First-principles data

- OH-terminated amorphous SiO2 (4.1 OH nm⁻²), C atom (in C8H20HfO4; bonded to 2 H, O and C; C-O 1.45 Å, C-C 1.51 Å) of reacted Hf(OEt)4 (split into C6H15HfO3 (on O) and C2H5O (on Si)), coverage 0.34 per nm²: r2SCAN ΔSCF on r2SCAN+rVV10 geometries (remark: not checked against measurements; one small patch, and a learned potential made the glass; the surface is metastable, as it has a lower form; other products may be lower) core-level C 1s binding-energy shift (relative to C bonded to 2 H, O and C in gaseous Hf(OEt)4) 0.35 eV
- aminated monoclinic HfO2(001), with 3.8 bridging NH2 and 3.8 bridging OH per nm², C atom (in C5H7O2; bonded to O and 2 C; one of 2 alike) of reacted acetylacetone (enol) (split into C5H7O2 (on Hf) and H (on N)), coverage 0.95 per nm²: r2SCAN ΔSCF on r2SCAN+rVV10 geometries (remark: not checked against measurements; the surface is metastable, as it has a lower form; other products may be lower; less sure, as electrons probably drifted into a level that the hole pulls down) core-level C 1s binding-energy shift (relative to C bonded to O and 2 C in gaseous Hacac, C-O 1.25 Å, C-C 1.43 to 1.50 Å) -0.99 eV, final-state (screening) part of the C 1s shift (relative to C bonded to O and 2 C in gaseous Hacac, C-O 1.25 Å, C-C 1.43 to 1.50 Å) -1.61 eV